Zn on W's site in amorphous W39Si23N38, mean over sites by RPBE on r2SCAN geometries (remark: not checked against measurements; a learned potential made the glass; some hops don't start from their lowest state; sites were chosen for an easy hop of the host's atom) => ΔE‡ for the hop into a neighboring W vacancy 0.49 eV